Calculated properties

| compound | symmetry | case | method | remark | result |
|---|---|---|---|---|---|
| interstitial Cd in amorphous Si3N4 | - | for q = 0, averaged over cells with only the lowest-energy site of each counted | DD-PBE0 on r²SCAN geometries | not checked against measurements; a learned potential made the glass; the guest binds to a flaw of the glass in some cells | solution energy (against a free Cd atom) 0.39 eV |
| substrate-free Hf0.5Zr0.5O2 film 6 cation layers thick, cut parallel to the (001) plane of the tetragonal P42/nmc crystal | - | indexing cell: 3.6 × 3.6 × 5.2 Å, cation order: alternating Hf/Zr planes, NH3 coverage: 2 per 26 Å² cell on each face | LDA on r²SCAN+rVV10 geometries | not checked against measurements; the bare film is only metastable; it may have no barrier to the lower form; only metastable | energy change from the bare film (per NH3 taken up, negative if favorable) -1.204 eV |
| one Cr adatom at the triangular-microfaceted B step of the Ru(0001) surface | - | - | RPBE | the same calculation in r2SCAN+rVV10 missed its lab check on metal adatoms; functionals disagree on its spin | adsorption energy at the step's foot, from the free atom (negative if bound) -3.148 eV |
| cubic diamond (C) | - | interstitial B atom, N↑ − N↓ equivalent to 0 μB at q = +1 and 1 μB at q = 0, higher-lying local minimum at q = +1 | r²SCAN | such values missed their lab check | relaxation energy (charge +1, from the geometry of charge 0) 0.12 eV; Huang Rhys factor (charge +1, from the geometry of charge 0) 1.4; effective phonon energy (charge +1, along the +1/0 configuration coordinate) 87 meV; relaxation energy (charge 0, from the geometry of charge +1) 0.12 eV; Huang Rhys factor (charge 0, from the geometry of charge +1) 1.4; effective phonon energy (charge 0, along the +1/0 configuration coordinate) 87 meV |
| the aqueous cleavage of the Si-N bond of Si(OH)3-NHSiF3 (a cluster model of silicon nitride) by water (helped by H3PO4) | - | 3 further explicit waters, etchant at 1 mol/L, associative path | ωB97M-V/SMD//B3LYP-D4 | this method missed its lab check; ωB97M-V's Si-N barriers are far below those from measured etch rates | Gibbs energy barrier at 25 °C (largest rise from the reactants or any minimum reached first) 76.1 kJ/mol; log10 of the Eyring rate per bond in s⁻¹ (25 °C, 1 mol/L of etchant) -0.5; log10 of the second-order Eyring rate constant per bond in L mol⁻¹ s⁻¹ (25 °C, dilute limit) -0.5 |
| ZnO(0001) (wurtzite, hydroxylated, 5.6 bridging OH/nm²) | - | C atom (bonded to O, and to O and Zn of the surface) of intact adsorbed CO, surface coverage 0.92 nm⁻² | r²SCAN ΔSCF on r²SCAN+rVV10 geometries | the slab has an unscreened polarization field; the slab's own field lowers the top's lines by roughly 0.2 eV against the substrate's; a bond of the surface opens | core-level C 1s binding energy (from the vacuum level of the adsorbate-free surface, calibrated to one measured line) 289.99 eV |
| WCl5⁻/WCl5(thf) DEA channel (gas phase, intact THF as the neutral fragment) | - | thf: tetrahydrofuran | r²SCAN-D4//ωB97X-D3(BJ) | not checked against measurements | thermochemical threshold energy at 0 K -2.07 eV |
| rutile SnO2 | P42/mnm | Ga on Sn's site, net spin 1 μB at charge 0 and 0 μB at charge -1 | HISS | such barriers missed their lab check, and real ones can be far lower | classical capture barrier from the configuration-coordinate curves (electron capture at charge 0) 0.28 eV; Marcus capture barrier (electron capture at charge 0) 0.28 eV; classical capture barrier from the configuration-coordinate curves (hole capture at charge -1) 0.00 eV; Marcus capture barrier (hole capture at charge -1) 0.00 eV |
| amorphous In-Ga-Zn-O (In:Ga:Zn = 2:3:1) | - | In atom (bonded to 5 O; 1.96 Å from the defect) at an O vacancy (charge +2; the missing O was bonded to 4 In; nearest metals In at 2.0 Å, In at 2.3 Å, In at 2.3 Å, In at 2.4 Å and Ga at 3.8 Å) | r²SCAN | such values missed their lab check, which had only other elements; a learned potential made the glass; includes a lasting rearrangement of the glass; the sign means little, as η is near 1 | quadrupole coupling C_Q of ¹¹⁵In -143 MHz; field-gradient asymmetry η 0.99 |
| hexagonal GaN | - | Sn–vacancy defect pair (Sn_Ga–Va_Ga), ground-state configuration in each charge state | DD-r²SCAN | not checked against measurements | transition level above valence band (-1/-2) 2.27 eV; pressure coefficient of the transition level's height above the valence band (-1/-2) 4 meV/GPa; pressure coefficient of the transition level's depth below the conduction band (-1/-2) 33 meV/GPa |
| TiC | Fm-3m | dissolved Rh, rich limits set by the pure elements or spontaneous vacancies, ignoring other compounds | optB86b-vdW on r²SCAN geometries | not checked against measurements | equilibrium activation energy of diffusion as an interstitial, from its most stable site (Ti-rich) 5.88 eV; equilibrium activation energy of diffusion as an interstitial, from its most stable site (C-rich) 6.74 eV |
| bare (111)-oriented Rh | - | band of the twist of NH2 bonded to two Rh (2 modes per cell) at the reacting site after the step N2H4 → NH2* + NH2* (N2H4 dissociates at its N-N bond), 1.0 nm² surface cell | r²SCAN+rVV10 | not checked against measurements; the product may have lower forms | infrared intensity (per cell, field normal to the surface) 0.0 km/mol |
| clean (0001) face of Al2O3 in the alpha phase | - | surface Al atom (bonded to 3 O, and to Cl of the adsorbate; 0.4 Å above the adsorbate-free surface's top heavy atom) beside reacted WOCl4 (split into Cl2OW (on Al and O) and 2 × Cl (on Al)), surface coverage 0.73 nm⁻² | r²SCAN+rVV10 | other products may be lower | shortest bond length Al-O 1.70 Å; longest bond length Al-O 1.85 Å; bond length Al-Cl (to the adsorbate) 2.19 Å |
| supported Ni_2 cluster on Mo(110) with a half-monolayer (2×1) adlayer of O in 3-fold hollows | - | best structure found, including reacted configurations | RPBE | the same calculation in r2SCAN+rVV10 missed its lab check; it reacts with the surface, and a lower structure may well be missing | binding energy per atom against isolated adatoms (positive if bound) 0.12 eV; energy per atom relative to the bulk metal 0.86 eV; binding energy per atom against free atoms (positive if bound) 3.28 eV |
| niobium substituting for a single silicon atom 3.1 Å beneath the nickel-terminated (100) surface of delta-Ni2Si | - | unit cell with b < a < c | rev-vdW-DF2 | this method missed its lab check on pure metals; reference state: metastable, as a structure with a displaced host atom lies lower | segregation energy (from the like site 3.5 Å deep, negative if this site is favored) -0.01 eV |
| m-HfO2 | - | Sn–Y defect pair (Sn_Hf–Y_Hf), charge +1, spin 1, about C1 symmetry, nucleus: Hf with 7 O at 2.01 to 2.34 Å, 3.8 Å from the atom with the most spin | HSE | - | net spin on the atom (in its Voronoi cell) -0.016 electrons; net s spin on the atom (in its PAW sphere) -0.001 electrons; net p spin on the atom (in its PAW sphere) -0.001 electrons; net d spin on the atom (in its PAW sphere) -0.016 electrons |
| bare TiN (100) substrate | - | Cl atom (bonded to Si, and to Ti of the surface; Cl-Si 2.17 Å, Cl-surface Ti 2.71 Å) of intact adsorbed SiMeCl3, surface coverage 0.86 nm⁻² | PBEsol ΔSCF on r²SCAN+rVV10 geometries | its lab check passed, but had no case like this; at best metastable, as a reacted form is lower | core-level Cl 2p3/2 binding energy (from the Fermi level, calibrated to one measured line) 200.02 eV |
| CH3C(CH2)OH* dissociation to CH3C(CH2)O* + H* at the (111) surface of platinum | - | - | harmonic transition-state theory on optB88-vdW//rev-vdW-DF2 | the same calculation in rev-vdW-DF2 missed its lab check on barriers | log10 of the forward rate constant in s⁻¹ (200 °C) 6.8; log10 of the forward rate constant in s⁻¹ (300 °C) 7.8; log10 of the forward rate constant in s⁻¹ (400 °C) 8.5; log10 of the backward rate constant in s⁻¹ (300 °C, per site at unit coverages) 7.2; log10 of the reaction probability per collision from the gas (300 °C) 0.0 |
| W | Pm-3n | I trapped at a vacancy, the lowest of the inequivalent W sites | PBEsol on rescaled r²SCAN geometries | not checked against measurements; the small cell strains the interstitial, raising its energy | log10 of the vacancies per host atom needed to trap half of the I (100 °C) -144.1; log10 of the vacancies per host atom needed to trap half of the I (400 °C) -79.7; log10 of the vacancies per host atom needed to trap half of the I (800 °C) -49.9 |
| amorphous gallium zinc oxide with an atomic Ga:Zn ratio of 5:1 | - | O atom (bonded to 2 Ga and 1 Zn; 3.30 Å from the defect) at an O vacancy holding two H (charge 0; as two H on metals; the missing O was bonded to 3 Ga; nearest metals Ga at 1.7 Å, Ga at 1.9 Å, Ga at 2.1 Å, Zn at 2.9 Å and Ga at 3.0 Å) | r²SCAN | not checked against measurements; a learned potential made the glass; with the core hole its sign may differ | initial-state O 1s binding-energy shift (relative to its element's mean in the defect-free film) -0.18 eV; initial-state O 1s binding-energy shift (relative to the same atom without the defect) 0.02 eV |
| gaseous ZnF(NH2) | - | name: amidofluorozinc | binary-encounter-Bethe (BEB) theory on G0W0 levels//ωB97X-D3(BJ) | this method missed its lab check | peak total electron-impact ionization cross section 6.82 Å² |
| MgCl2(10-14) | - | ligand transfer Cl* + SiI(CH3)3 → I* + SiCl(CH3)3, which hands I to a top Mg atom (originally bonded to 5 Cl), 1.56 nm² cell | r²SCAN+rVV10 | - | zero-point correction to the activation barrier (from the adsorbed state) -0.01 eV; zero-point correction to the transition-state energy (relative to the separated reactants) -0.01 eV; zero-point correction to the adsorption energy before reaction 0 eV; zero-point correction to the reaction energy (from the separated reactants to the separated products) 0.01 eV |
| alpha-quartz SiO2 | P3221 | Zr on Si's site next to interstitial F, charge 0, spin 1/2, about C1 symmetry, nucleus: Si with 4 O at 1.61 Å, 3.32 Å from the atom with the most spin | r²SCAN on HSE06 geometries | the isotropic part lacks core polarization | isotropic ²⁹Si hyperfine coupling a 2.89 MHz; axial ²⁹Si hyperfine coupling b (A∥ = a + 2b) -0.34 MHz |
| amorphous gallium zinc oxide with an atomic Ga:Zn ratio of 1:1 | - | O atom (bonded to 2 Ga and 1 Zn at 1.83 to 1.95 Å) (the lower in coupling of 2 such), non-defective cell, melt-quench realization 3 | HSE06 on r²SCAN geometries | such values missed their lab check; a learned potential made the glass | quadrupole coupling C_Q of ¹⁷O 4.21 MHz |